DFT results

| crystal | space group | functional | result |
|---|---|---|---|
| BaAu₂GaAl | I4̄m2 | r2SCAN meta-GGA | Ga 4p PDOS per atom integrated over occupied states 2.5; Ga 4p-band center vs. EF (occupied states) -3.17 eV; Al 3p PDOS per atom integrated over occupied states 2.3; Al 3p-band center vs. EF (occupied states) -3.18 eV |
| SrZn2Ge2 | I4/mmm | r2SCAN meta-GGA | Zn 3d PDOS per atom integrated over occupied states 10; Zn 3d-band center vs. EF (occupied states) -8.01 eV; Ge 4s PDOS per atom integrated over occupied states 1.6; Ge 4s-band center vs. EF (occupied states) -9.18 eV; Ge 4p PDOS per atom integrated over occupied states 3.8; Ge 4p-band center vs. EF (occupied states) -3.32 eV |
| BiCmBr₆ | C2 | r2SCAN+rVV10 | Br 4p PDOS per atom integrated over occupied states 5.3; centroid of the occupied Br 4p PDOS (E_VBM = 0) -1.49 eV |
| Sr₂Ag₃In₂ | Cmcm | r2SCAN meta-GGA | Ag 4d PDOS per atom integrated over occupied states 9.8; Ag 4d-band center vs. EF (occupied states) -5.10 eV; In 5s PDOS per atom integrated over occupied states 1.4; In 5s-band center vs. EF (occupied states) -5.48 eV; In 5p PDOS per atom integrated over occupied states 2.6; In 5p-band center vs. EF (occupied states) -2.42 eV |
| Zr₂TiIn₂ | C2/m | r2SCAN meta-GGA | In 5p PDOS per atom integrated over occupied states 2.4; In 5p-band center vs. EF (occupied states) -2.49 eV |
| In3Te3I | Pnma | r2SCAN+rVV10 | In 5s PDOS per atom integrated over occupied states 1.2; centroid of the occupied In 5s PDOS (E_VBM = 0) -5.30 eV; In 5p PDOS per atom integrated over occupied states 1.8; Te 5s PDOS per atom integrated over occupied states 1.7; centroid of the occupied Te 5s PDOS (E_VBM = 0) -10.55 eV; Te 5p PDOS per atom integrated over occupied states 4.2 |
| RbPb₂LaBr₈ | P2/m | r2SCAN+rVV10 | La 4f PDOS per atom integrated over occupied states 0.2; centroid of the occupied La 4f PDOS (E_VBM = 0) -1.08 eV; Br 4p PDOS per atom integrated over occupied states 5.5; centroid of the occupied Br 4p PDOS (E_VBM = 0) -1.41 eV |
| Ag₆S₂F₃ | P1̄ | r2SCAN meta-GGA | Ag 4d PDOS per atom integrated over occupied states 9.8; Ag 4d-band center vs. EF (occupied states) -3.16 eV; S 3p PDOS per atom integrated over occupied states 4.8; S 3p-band center vs. EF (occupied states) -3.38 eV; F 2p PDOS per atom integrated over occupied states 5.7; F 2p-band center vs. EF (occupied states) -3.67 eV |
| Ba₂Ag₄InGa₃ | P4̄m2 | r2SCAN meta-GGA | Ba 5p PDOS per atom integrated over occupied states 6.0; Ba 5p-band center vs. EF (occupied states) -13.67 eV; Ag 4d PDOS per atom integrated over occupied states 9.8; Ag 4d-band center vs. EF (occupied states) -5.09 eV; In 5s PDOS per atom integrated over occupied states 1.4; In 5s-band center vs. EF (occupied states) -5.27 eV |
| Sr₂NiIr₃Ga₄ | P4̄m2 | r2SCAN meta-GGA | Ga 4p PDOS per atom integrated over occupied states 2.2; Ga 4p-band center vs. EF (occupied states) -3.23 eV |
| HfZrPtCu | Amm2 | r2SCAN meta-GGA | Cu 3d PDOS per atom integrated over occupied states 9.6; Cu 3d-band center vs. EF (occupied states) -3.62 eV |
| Cs₂HgCdBr₆ | P2₁/c | r2SCAN+rVV10 | Cs 5p PDOS per atom integrated over occupied states 6.0; centroid of the occupied Cs 5p PDOS (E_VBM = 0) -6.82 eV; Hg 5d PDOS per atom integrated over occupied states 10; centroid of the occupied Hg 5d PDOS (E_VBM = 0) -5.89 eV; Cd 4d PDOS per atom integrated over occupied states 10; centroid of the occupied Cd 4d PDOS (E_VBM = 0) -7.62 eV |
| NiPdCuSb | F4̄3m | r2SCAN meta-GGA | Sb 5s PDOS per atom integrated over occupied states 1.6; Sb 5s-band center vs. EF (occupied states) -10.83 eV; Sb 5p PDOS per atom integrated over occupied states 3.6; Sb 5p-band center vs. EF (occupied states) -4.84 eV |
| Ba₂Mg₂GeSi | P4mm | r2SCAN meta-GGA | Si 3p PDOS per atom integrated over occupied states 4.4; Si 3p-band center vs. EF (occupied states) -1.74 eV |
| NbW₂Mo₃ | Imma | r2SCAN meta-GGA | Nb 4d PDOS per atom integrated over occupied states 4.2; Nb 4d-band center vs. EF (occupied states) -2.47 eV; W 5d PDOS per atom integrated over occupied states 4.9; W 5d-band center vs. EF (occupied states) -2.89 eV; Mo 4d PDOS per atom integrated over occupied states 5.2; Mo 4d-band center vs. EF (occupied states) -2.75 eV |
| Sc₂GeN | R3̄m | r2SCAN meta-GGA | Sc 3d PDOS per atom integrated over occupied states 1.7; Sc 3d-band center vs. EF (occupied states) -2.87 eV; Ge 4s PDOS per atom integrated over occupied states 1.5; Ge 4s-band center vs. EF (occupied states) -8.52 eV; Ge 4p PDOS per atom integrated over occupied states 3.0; Ge 4p-band center vs. EF (occupied states) -2.63 eV |